r2SCAN predicts that cubic TaC in #225 ([110] tensile deformation with full transverse and shear relaxation) has a distance between the Ta-C neighbours that the load stretches most (at 0% tensile strain) of 2.231 Å, a distance between the Ta-C neighbours that the load stretches most (at 1% tensile strain) of 2.238 Å, a distance between the Ta-C neighbours that the load stretches most (at 2.5% tensile strain) of 2.249 Å, a distance between the Ta-C neighbours that the load stretches most (at 5% tensile strain) of 2.269 Å and a distance between the Ta-C neighbours that the load stretches most (at 7.5% tensile strain) of 2.290 Å.